First-principles data

crystal & symmetry & case & functional & interatomic distance of the most elongated Zn-As neighbor pair at 0% applied shear strain [Å] & interatomic distance of the most elongated Zn-As neighbor pair at 1.4% applied shear strain [Å] & interatomic distance of the most elongated Zn-As neighbor pair at 3.5% applied shear strain [Å] & interatomic distance of the most elongated Zn-As neighbor pair at 7% applied shear strain [Å] & interatomic distance of the most elongated Zn-As neighbor pair at 10.5% applied shear strain [Å] & interatomic distance of the most elongated Zn-As neighbor pair at 14% applied shear strain [Å] \\
\hline
GaAs & F$\bar{4}$3m & ordered alloy formed by replacing 1 out of every 8 Ga atoms with Zn, neutral Ga$_{7}$ZnAs$_{8}$ supercell, space group F$\bar{4}$3m, (111)[11$\bar{2}$] shear, all other stress components relaxed & DFT (r2SCAN) & 2.426 & 2.426 & 2.427 & 2.431 & 2.439 & 2.448 \\